crystal & space group & functional & electron effective mass [m0] \\
\hline
monoclinic AuCu2Cs2I6 & C2/m, no. 12 & r2SCAN+rVV10 & 0.72 \\
monoclinic TiPaBr6 & C2/m, no. 12 & r2SCAN+U+rVV10 & 4.60 \\
monoclinic RuCuLiF6 & Pc, no. 7 & r²SCAN & 11.00 \\
orthorhombic BaSeHF & Amm2, no. 38 & r²SCAN & 0.47 \\
trigonal LiRbTeI6 & P312, no. 149 & r2SCAN+rVV10 & 1.40 \\
Ca5CrN5 & Pbcm & r²SCAN & 5.50 \\
monoclinic MoAg3Cl7 & Cm, no. 8 & r2SCAN+U+rVV10 & 1.60 \\
tetragonal Al2YbCl8 & I41/acd, no. 142 & r2SCAN+rVV10 & 0.46 \\
monoclinic Cu3Ag5HP4O16 & C2/c, no. 15 & r²SCAN & 17.00 \\
Sr4CoO6 & R-3c & r2SCAN+U & 3.60 \\
triclinic CuSiF6 & P-1, no. 2 & r²SCAN & 18.00 \\
Mg3NpN4 & I4/mmm & r²SCAN & 2.40 \\
tetragonal MoCrO4 & I41md, no. 109 & r2SCAN+U & 2.10 \\
orthorhombic AgLa2RbS4 & Cmcm, no. 63 & r2SCAN+rVV10 & 0.94 \\
monoclinic C6H9NO5S & P21, no. 4 & r2SCAN+rVV10 & 3.40 \\
monoclinic C6H5FN2O4 & Pc, no. 7 & r2SCAN+rVV10 & 5.00 \\